{"formula": "dissociation of an isolated TeHF molecule into TeF and H⁻ upon capture of a free electron", "xc": "r²SCAN-D4//ωB97X-D3(BJ)", "remark": "not checked against measurements", "minimum energy thermochemically required for the reaction at 0 K [eV]": 1.91}
{"formula": "gas-phase ion-pair formation e⁻ + CuEt → Cu⁻ + C2H5⁺ + e⁻", "xc": "B2GP-PLYP-D3(BJ)//ωB97X-D3(BJ)", "remark": "not checked against measurements", "minimum energy thermochemically required for the reaction at 0 K [eV]": 9.21}
{"formula": "B(AsH3)⁺ formation from gas-phase BCl(AsH3) (e⁻ + BCl(AsH3) → B(AsH3)⁺ + Cl + 2e⁻)", "xc": "r²SCAN-D4//ωB97X-D3(BJ)", "remark": "not checked against measurements; the neutral has a lower form", "minimum energy thermochemically required for the reaction at 0 K [eV]": 11.92}
{"formula": "gas-phase dissociative electron attachment e⁻ + MoMeCl2 → MoCl2⁻ + CH3", "xc": "PBE0-D3(BJ)//ωB97X-D3(BJ)", "remark": "not checked against measurements", "minimum energy thermochemically required for the reaction at 0 K [eV]": 0.07}